Computed values

PbTiCSn in #25 (external pressure of 2 GPa) was studied in PBE+D3(BJ) (remark: doubtful), where its mean Fermi velocity ⟨vF⟩ equals 4.039 10⁵ m/s.
Within DFT (LDA), Na3Sb in #25 (lattice fixed to that of Ag3Sb) is found to have a mean Fermi velocity ⟨vF⟩ of 7.899 10⁵ m/s.
Within revPBE, MgPb in #51 ((001) biaxial strain, ε = +1.5%) is found to have a mean Fermi velocity ⟨vF⟩ of 11.22 10⁵ m/s.
Within PW91, NiCu in #221 (external pressure of 12 GPa) is found to have a mean Fermi velocity ⟨vF⟩ of 2.169 10⁵ m/s and a maximum local spin moment of 0.000 μB.
Within SCAN, RuGe in #194 (starting from the NiAs-type structure) (remark: doubtful) is found to have a mean Fermi velocity ⟨vF⟩ of 2.071 10⁵ m/s.
MoTiN2 in #123 was studied in PBEsol+SOC, where its mean Fermi velocity ⟨vF⟩ equals 5.546 10⁵ m/s.
cubic ReO3 in Pm-3m was studied in DFT (LDA), where its mean Fermi velocity ⟨vF⟩ equals 9.122 10⁵ m/s.
ordered Sn0.5Ge0.5 in #13 was studied in DFT-PBEsol (remark: doubtful), where its mean Fermi velocity ⟨vF⟩ equals 10.08 10⁵ m/s.
Within DFT-PBE, delta-TiH2 is found to have a mean Fermi velocity ⟨vF⟩ of 1.898 10⁵ m/s.
Within revPBE, NiAg in #65 is found to have a mean Fermi velocity ⟨vF⟩ of 3.096 10⁵ m/s and a maximum local spin moment of 0.297 μB.
BiBPAs in #160 was studied in DFT-PBEsol (remark: doubtful), where its mean Fermi velocity ⟨vF⟩ equals 5.843 10⁵ m/s.
Within DFT-r2SCAN, TiWN2 in #187 is found to have a mean Fermi velocity ⟨vF⟩ of 2.452 10⁵ m/s.
ordered TiSi0.5Ge0.5 in #187 was studied in DFT (LDA), where its mean Fermi velocity ⟨vF⟩ equals 3.000 10⁵ m/s.
MnPt3 in #221 (lattice fixed to that of MnCo3) was studied in DFT (LDA) (remark: doubtful), where its mean Fermi velocity ⟨vF⟩ equals 4.327 10⁵ m/s.
Within revPBE, Ag3Pt in #221 (lattice fixed to that of Ag3In) is found to have a mean Fermi velocity ⟨vF⟩ of 8.519 10⁵ m/s.
TlGaBi2 in #156 was studied in SCAN (remark: doubtful), where its mean Fermi velocity ⟨vF⟩ equals 3.364 10⁵ m/s.
PtTe2 in P-3m1 was studied in rev-vdW-DF2 (remark: doubtful), where its mean Fermi velocity ⟨vF⟩ equals 5.267 10⁵ m/s.
L12 PtNi3 (external pressure of 8 GPa) was studied in DFT (LDA) (remark: doubtful), where its mean Fermi velocity ⟨vF⟩ equals 2.221 10⁵ m/s.
HfZr in P-6m2 was studied in DFT-PBE (remark: doubtful), where its mean Fermi velocity ⟨vF⟩ equals 3.109 10⁵ m/s.
Within DFT-r2SCAN, La2AgAl in #123 (external pressure of 6 GPa) is found to have a mean Fermi velocity ⟨vF⟩ of 3.913 10⁵ m/s.
GaInNSb in R3m was studied in DFT (LDA) (remark: doubtful), where its mean Fermi velocity ⟨vF⟩ equals 10.05 10⁵ m/s.
ordered HgTe0.5S0.5 in #166 was studied in LAK (remark: doubtful), where its mean Fermi velocity ⟨vF⟩ equals 6.951 10⁵ m/s.
Within DFT-PBEsol, AuIn in #65 (external pressure of 6 GPa) (remark: doubtful) is found to have a mean Fermi velocity ⟨vF⟩ of 13.66 10⁵ m/s.
Ag2InSn in #123 ((001) biaxial strain, ε = +3%) was studied in revPBE (remark: doubtful), where its mean Fermi velocity ⟨vF⟩ equals 10.59 10⁵ m/s.
Mg2TlGa in #216 was studied in PBEsol+D3(BJ)-ATM (remark: doubtful), where its mean Fermi velocity ⟨vF⟩ equals 10.01 10⁵ m/s.
CoFe in #221 was studied in RPBE (remark: doubtful), where its mean Fermi velocity ⟨vF⟩ equals 3.826 10⁵ m/s.
HfN in P63/mmc was studied in DFT-PBE (remark: doubtful), where its mean Fermi velocity ⟨vF⟩ equals 5.241 10⁵ m/s.
Pd3Au in Pm-3m (on the lattice of Cu3Au) was studied in DFT (LDA), where its mean Fermi velocity ⟨vF⟩ equals 3.618 10⁵ m/s.
Within DFT-r2SCAN, PbSiGe2 in P3m1 (+0.75% biaxial strain in the (0001) plane) (remark: doubtful) is found to have a mean Fermi velocity ⟨vF⟩ of 3.915 10⁵ m/s.
CdGeP2 in #160 ((0001) biaxial strain, ε = -3%) was studied in DFT (LDA) (remark: doubtful), where its mean Fermi velocity ⟨vF⟩ equals 4.038 10⁵ m/s.
Fe3Cu in #65 was studied in DFT (LDA) (remark: doubtful), where its mean Fermi velocity ⟨vF⟩ equals 2.635 10⁵ m/s.
Within DFT (LDA), RhCu2 in #164 (remark: doubtful) is found to have a mean Fermi velocity ⟨vF⟩ of 3.669 10⁵ m/s.